Formula; Symmetry; Functional; Result
Pd₃Bi₂P; Cmcm, No. 63; r2SCAN; "free-carrier plasma frequency 4.04 eV; r.m.s. Fermi speed 4.91 ×10⁵ m/s; resistivity–mean free path product (ρλ) 16.1 ×10⁻¹⁶ Ω m²; ħω_p,min 3.70 eV; maximum plasma frequency 4.31 eV; ρλ product along the best axis 14.2 ×10⁻¹⁶ Ω m²"
Y2AsTe; P63/mmc; r²SCAN+rVV10; "Im ε_inter at ħω = 0.5 eV 0.07; Im ε_inter at ħω = 0.75 eV 0.47; Im ε_inter at ħω = 1 eV 3.0; Im ε_inter at ħω = 1.25 eV 5.4; Im ε_inter at ħω = 1.5 eV 6.5; Im ε_inter at ħω = 2 eV 9.0"
SrRuZnP; P4/nmm, No. 129; r2SCAN; "reflectance at a wavelength of 450 nm 40 %; reflectance at a wavelength of 550 nm 51 %; reflectance at a wavelength of 633 nm 51 %; reflectance at a wavelength of 650 nm 52 %"
HfNi₉Si₂; P4/mmm, No. 123; r2SCAN; "real part of the dielectric function at 633 nm -9.8; dielectric loss factor ε″ at 633 nm wavelength 30"